DFT results

With mTASK, we obtain for a $\mathrm{V_{La}}^{0}$ center (5-fold site) in La$_{2}$Sb (P4/nmm) (24-atom cell) (remark: doubtful: the run may have ended in a false, metastable or unconverged electronic or spin state) an electronic density of states near the Fermi level (within about 0.4 eV) of 0.726 states/eV per atom.